Computed values

According to DFT-PBEsol, a nanosheet of In5GaTe6 (remark: doubtful: the cell and its end members may not have kept one structure) has an E_mix (reference: GaTe and InTe sheets of the same type) of 4.288 meV atom⁻¹.